DFT results

Q: What does rev-vdW-DF2 give for the reaction Ir(EtCp)(cod)* → Ir(cyclo[CCH2CH2CHCHCH2CH2CH])(EtCp)* + H* on Ir(100) (cod: 1,5-cyclooctadiene) (remark: this method missed its lab check)?
A: The ETS − EIS, with the adsorbed reactant as initial state is 0.67 eV and the TS energy vs. gas-phase reactant is -1.13 eV.

Task: estimate the r²SCAN+rVV10//rev-vdW-DF2 result for the reaction CO* → C* + O* on Mo(110) precovered with 8.9 Cl per nm² (1.12 nm² cell) (remark: the same calculation in rev-vdW-DF2 missed its lab check on clean surfaces' barriers; the barrier may be too high, as the path starts above the reactants' lowest state).
Answer: ETS − EIS, with the adsorbed reactant as initial state 1.39 eV and change in transition-state energy from the clean surface, with both energies relative to the gas 1.39 eV

Task: estimate the r²SCAN+rVV10//rev-vdW-DF2 result for the reaction SiH2F2* → SiH2F* + F* on Si-terminated Mo5Si3(110) (remark: the same calculation in rev-vdW-DF2 missed its lab check; it probably has a faster way to split).
Answer: ETS − EIS, with the adsorbed reactant as initial state 1.50 eV and TS energy vs. gas-phase reactant 0.11 eV

Task: estimate the rev-vdW-DF2 result for Al(C₂H₅)I* → Al(C₂H₅)* + I* on Al/Cu-terminated η2-CuAl(001) (axes b < c < a) (remark: this method missed its lab check; the saddle has no imaginary mode on a rigid slab).
Answer: ETS − EIS, with the adsorbed reactant as initial state 0.22 eV

Q: What does RPBE//rev-vdW-DF2 give for C₂H₅* dissociating to CH₃* + CH₂* on Al/Cu-terminated θ-CuAl₂ (101)?
A: The ETS − EIS, with the adsorbed reactant as initial state is 2.09 eV.

Task: estimate the optB88-vdW//rev-vdW-DF2 result for the reaction SiHOC(CF3)(CHC(CF3)(O))* → SiOC(CF3)(CHC(CF3)(O))* + H* on Rh(100) (remark: the same calculation in rev-vdW-DF2 missed its lab check; further bonds break past the saddle).
Answer: ETS − EIS, with the adsorbed reactant as initial state 0.47 eV

Task: estimate the rev-vdW-DF2 result for the dissociation of adsorbed SiCl₂CH₃ into adsorbed SiClCH₃ and Cl on Ni/Si-terminated NiSi(010) (b < a < c setting) (remark: this method missed its lab check).
Answer: ETS − EIS, with the adsorbed reactant as initial state 0.34 eV

Task: estimate the rev-vdW-DF2 result for the reaction Ru(acac)3* → Ru(acac)2* + acac* on Ru(10-15) precovered with 8.9 H per nm² (1.69 nm² cell, acac: acetylacetonate) (remark: this method missed its lab check on clean surfaces' barriers).
Answer: ETS − EIS, with the adsorbed reactant as initial state 0.30 eV, TS energy vs. gas-phase reactant -3.42 eV and change in transition-state energy from the clean surface, with both energies relative to the gas 1.54 eV

Task: estimate the RPBE//rev-vdW-DF2 result for the reaction cyclo[CH2CH2CH2CH2CHCH]* → cyclo[CH2CH2CH2CHCHCH]* + H* on Al/Ru-terminated RuAl(110).
Answer: ETS − EIS, with the adsorbed reactant as initial state 0.30 eV and TS energy vs. gas-phase reactant 0.26 eV

Task: estimate the rev-vdW-DF2 result for the reaction Si3H8* → SiH3SiHSiH3* + H* on Si-terminated CoSi2(111) precovered with 9.0 Cl per nm² (1.12 nm² cell) (remark: this method missed its lab check on clean surfaces' barriers; the surface itself rearranges; the layer rearranges into a higher form than its reference, and a lower one may exist; may include a further rebuilding of the surface).
Answer: ETS − EIS, with the adsorbed reactant as initial state 2.17 eV, reverse barrier referenced to the products adsorbed separately 1.18 eV and TS energy vs. gas-phase reactant 1.80 eV

Q: What does r²SCAN+rVV10//rev-vdW-DF2 give for Ni(iPr-amd)2* → Ni(CH₃CH(CH₃)NC(CH₃)NC(CH₃)CH₃)(iPr-amd)* + H* on Al/Ni-terminated NiAl(110) in the presence of 7.3 preadsorbed CH₃ per nm² (1.64 nm² cell, iPr-amd: N,N'-diisopropylacetamidinate) (remark: the same calculation in rev-vdW-DF2 missed its lab check on clean surfaces' barriers)?
A: The ETS − EIS, with the adsorbed reactant as initial state is 1.42 eV and the TS energy vs. gas-phase reactant is 0.18 eV.

Q: What does RPBE//rev-vdW-DF2 give for the bond scission of adsorbed CH₃CH(CH₃)NCHCHNC(CH₃)CH₃ that gives CH₃CH(CH₃)NCHCNC(CH₃)CH₃* and H* on nickel (111)?
A: The ETS − EIS, with the adsorbed reactant as initial state is 0.43 eV.

Q: What does rev-vdW-DF2 give for the elementary step CCHCHCHCC* + * → CCHCHCHC* + C* on Pt(111) (remark: this method missed its lab check)?
A: The ETS − EIS, with the adsorbed reactant as initial state is 1.17 eV.

Q: What does rev-vdW-DF2 give for the reaction SiCl* → Cl* + Si* on Si-terminated tetragonal WSi2(112) precovered with 14.5 Si per nm² (1.24 nm² cell) (remark: this method missed its lab check on clean surfaces' barriers; the surface itself rearranges; the layer rearranges into a lower form than its reference; the search may have missed a lower arrangement of the layer)?
A: The ETS − EIS, with the adsorbed reactant as initial state is 0.87 eV.

Q: What does r²SCAN+rVV10//rev-vdW-DF2 give for the reaction HfCpCl2* → HfCl2* + (Cp)* on Hf/N-terminated HfN(100) (remark: the same calculation in rev-vdW-DF2 missed its lab check; a much lower path may exist; DFT didn't follow the whole path)?
A: The ETS − EIS, with the adsorbed reactant as initial state is 1.34 eV.

Task: estimate the optB88-vdW//rev-vdW-DF2 result for the dissociation of adsorbed MoCl₅ into adsorbed MoCl₄ and Cl on the Mo-covered, Si-terminated Mo₃Si(110) surface (17.7 Mo nm⁻²) (1.35 nm² cell) (remark: the same calculation in rev-vdW-DF2 missed its lab check on clean surfaces' barriers; an adsorbed state may be short-lived; it may split as it lands; a reactant or product has no intact minimum; further bonds break past the saddle).
Answer: ETS − EIS, with the adsorbed reactant as initial state 0.05 eV

Task: estimate the optB88-vdW//rev-vdW-DF2 result for Al(CH₃)₂F* → Al(CH₃)F* + CH₃* on Al/Co-terminated CoAl(110) (remark: the same calculation in rev-vdW-DF2 missed its lab check).
Answer: ETS − EIS, with the adsorbed reactant as initial state 0.29 eV and TS energy vs. gas-phase reactant -1.05 eV